First-principles data

Q: What does TASK on r2SCAN+rVV10 geometries give for heavily P-doped γ-InSe (R3m), [P] = 5.3×10²⁰ cm⁻³ (3.12% of Se sites) (3D bulk layered phase, charge-neutral ordered dopants, site bonded to 3 In, lower half of its layer along z, undoped r2SCAN+rVV10 cell, 3m dopant site, no spin-orbit) (remark: not checked against measurements; another form is close in energy, and other methods may prefer it)?
A: The number of free holes contributed by each dopant atom is 1.

Task: estimate the TASK on r2SCAN geometries result for the P-4m2 phase of GaAlAs2 in which magnesium substitutes for 12.5% of the gallium atoms (1.4×10²¹ dopants per cm³) (ordered alloy, neutral dopants in a periodic supercell, undoped r2SCAN lattice parameters, without SOC) (remark: not checked against measurements).
Answer: number of free holes contributed by each dopant atom 1